Simulation summary

r²SCAN+rVV10 predicts that a surface O atom (bonded to 2 Al, and to Si of the adsorbate; 0.2 Å above the adsorbate-free surface's top heavy atom) beside reacted SiH3(NiPr2) (split into C6H16NSi (on Al and O) and H (on Al)) on clean α-Al2O3(0001) (coverage 0.73 per nm²) (remark: other products may be lower) has a shortest O–Al bond length of 1.85 Å, a longest O–Al bond of 1.97 Å and an oxygen–silicon bond distance to the adsorbate of 1.68 Å.